Simulation summary

Formula  Space group  Method  Electronic density of states near the Fermi level (within about 0.2 eV) [states/eV per atom]  avg. Fermi velocity v_F [10⁵ m/s]
NaSnS2  R-3m  PBE  0.528  3.544